* bare W(110) surface, reaction CH3O3S* + H2O → MeSO3H + OH* at a full inhibitor layer of methanesulfonic acid (bound by MeSO3H → CH3SO3* + ½ H2; 6.1 per nm²), supercell area of 1.48 nm²: RPBE//r²SCAN+rVV10 (remark: r2SCAN+rVV10 missed its lab check on layers' densities and losses; a higher saddle may lie on the way; a lower path may exist; includes a rearrangement of the surface; the top comes before the co-reactant splits) activation barrier (from the adsorbed state) 2.97 eV
* rhombohedral (R3m) InGaZnO4 in which 6.25% of the In is replaced by Ti ([Ti] = 7.7×10²⁰ cm⁻³), Ga and Zn on separate crystal planes, periodically arranged neutral dopants, cell fixed to the undoped r2SCAN one, spin-orbit interaction omitted: LAK on r²SCAN geometries (remark: the same calculation in HSE06 missed its lab check; dopant states pin the Fermi level, so the carrier count is an estimate) optical effective mass along c (undoped host with as many electrons in rigid bands) 0.386 m_e, optical effective mass perpendicular to c (undoped host with as many electrons in rigid bands) 0.379 m_e
* gas-phase dissociative ionization e⁻ + WCl5(SMe) → WCl5⁺ + SMe + 2 e⁻: ωB97M-V//ωB97X-D3(BJ) (remark: not checked against measurements) thermochemical threshold energy at 0 K 9.96 eV
* H-covered Si(100)-p(2×1) with all dimers doubly occupied (one H per dimer Si), surface Si atom (bonded to 4 Si; 1.2 Å below the surface's top heavy atom; one of 8 alike): r²SCAN ΔSCF on r²SCAN+rVV10 geometries core-level Si 2p3/2 binding energy (from the vacuum level, calibrated to one measured line) 103.87 eV, core-level Si 2p3/2 binding-energy shift (relative to the substrate's own line) 0.02 eV, initial-state part of the Si 2p3/2 shift (relative to the substrate's own line) -0.06 eV, final-state (screening) part of the Si 2p3/2 shift (relative to the substrate's own line) 0.08 eV
* Ru_2 on clean monoclinic ZrO2(-111), minimum-energy configuration found, non-reacted with the surface: HSE06+D3(BJ)//r²SCAN+rVV10 (remark: the same calculation in r2SCAN+rVV10 missed its lab check) binding energy per atom against free atoms (positive if bound) 3.00 eV
* beta-silicon nitride, native N interstitial, total magnetic moment 0 μB for q = +1 and 1 μB for q = 0: HISS (remark: such values missed their lab check) vertical emission energy if radiative (electron capture at charge +1) 3.85 eV, vertical photoionization energy (electron release from charge 0) 6.20 eV, vertical emission energy if radiative (hole capture at charge 0) 0.42 eV, vertical photoionization energy (hole release from charge +1) 2.78 eV
* aqueous-phase displacement of H2O from the [Fe(H2O)6]²⁺ ion by Cl⁻ to form [FeCl(H2O)5]⁺: LC-ωPBE-D3(BJ)/SMD//B3LYP-D4 with no outer waters (remark: the same calculation in ωB97M-V/SMD missed its lab check; the method's mean absolute error on like measurements is 8.8 log units) log10 of the binding constant at 25 °C 8.3
* Ir(111)-(2×2)-O (θ = 1/4, fcc sites), surface Ir atom (bonded to O and 9 Ir, and to O of the adsorbate; 1.1 Å below the adsorbate-free surface's top heavy atom; one of 2 alike) beside intact adsorbed O2, at a coverage of 0.98/nm²: r²SCAN+rVV10 bond length Ir-O 2.04 Å, shortest bond length Ir-Ir 2.59 Å, longest bond length Ir-Ir 2.91 Å, bond length Ir-O (to the adsorbate) 2.14 Å